{"compound": "4H-silicon carbide", "system": "complex formed by As incorporated on the Si sublattice and F incorporated on the C sublattice, 4H polytype, charge +1, spin 1/2, on the hexagonal site of Si and the quasi-cubic site of C, about C1 symmetry, nucleus: Si with 4 C at 1.88 to 1.90 Å, 3.11 Å from the atom with the most spin", "method": "r2SCAN on HSE06 geometries", "remark": "the isotropic part lacks core polarization", "²⁹Si a_iso [MHz]": -28.5, "anisotropic part b of the silicon-29 hyperfine interaction (where A∥ = a + 2b) [MHz]": -1.94}
{"compound": "silicon", "system": "complex formed by In on a lattice site and Pt on a lattice site, charge 0, spin 1/2, about Cs symmetry, nucleus: Si with 4 Si at 2.34 to 2.36 Å, 6.13 Å from the atom with the most spin, mean of 2 alike", "method": "DD-PBE0 on HSE06 geometries", "remark": "the isotropic part lacks core polarization", "²⁹Si a_iso [MHz]": -20.0, "anisotropic part b of the silicon-29 hyperfine interaction (where A∥ = a + 2b) [MHz]": -4.65}